1. LiNa<sub>2</sub>S<sub>3</sub> in #38: PET-OMat-S+D3(BJ) (machine-learned potential) (remark: without LO-TO splitting) top zone-centre optical mode 497 1/cm